Calculated properties

At the r²SCAN level, zinc titanium nitride [I-42d] (in the unit cell of ZnHfN2) shows a mean distance to the nearest neighbour of 2.020 Å and a mean distance from the Ti site to its 4 nearest neighbours of 1.977 Å.